First-principles data

With r²SCAN-L, we obtain for Se_{Sb} in In7As5Sb2 [#12] (1 of 4 replaced) an electronic density of states near the Fermi level (within about 0.4 eV) of 0.459 states/eV per atom.
Calculations on the (100) surface plane of BiMgBaF [#129] (d_slab = 11.6 Å) with HISS+SOC yield a valence band maximum below the vacuum level of 3.38 eV.